revTPSS gives rhombohedral Sc2Ru3Ir (space group R-3m) a mean density of states in a window of roughly ±0.4 eV centred on E_F of 0.962 states/eV per atom. HSE06 gives HfNb2Pt (space group P42/mmc) (on the lattice of TiNb2Pt) a calculated bandgap energy of 0.00 eV. r2SCAN predicts that tetragonal MoPt2Co (space group P4/mmm) has a total magnetic moment per atom of 0.61 μB per atom. PBEsol gives BaSrBi2O2Se3 (space group Cm) a mean atomic volume of 25.0 A^3/atom. r2SCAN predicts that Ca6S5Se (space group C2/m) (at 4 GPa) (remark: without LO-TO splitting) has an ω_max(Γ) of 294 cm-1. PBEsol predicts that cubic Y3InN (space group Pm-3m) (+0.75% biaxial strain parallel to (001)) has a lowest optical phonon frequency at Γ (imaginary shown as negative) of 110.8 cm-1, a phonon resistivity ρ_ph perpendicular to c at T = 300 K of 23.34 μΩ·cm, a c-axis electron-phonon resistivity at 300 K of 23.49 μΩ·cm, a total EPC strength λ of 0.199 and an electronic MFP λ_e (T = 300 K) of 10.46 nm. r2SCAN gives orthorhombic ordered Si0.25Ge0.75 (space group Cmcm) a lowest optical phonon frequency at Γ (imaginary shown as negative) of 66.71 cm-1, an orientation-averaged phonon thermal conductivity at 300 K of 54.90 W/(m K) and an isotropic average of the lattice thermal conductivity tensor at 300 K in the absence of isotopic disorder of 64.42 W/(m K). r2SCAN gives monoclinic wolframite scandium orthoniobate (-1% [001] uniaxial strain) a mean atomic volume of 11.6 A^3/atom.